HSE06+D3(BJ) predicts that GaAlTe2Se (Cmc2_1, no. 36) has a highest zone-centre vibration of the computed cell of 315.8 cm⁻¹ and an energy of mixing from GaAlSe3 and GaAlTe3 in the Cmc21 structure of 8.262 meV/atom.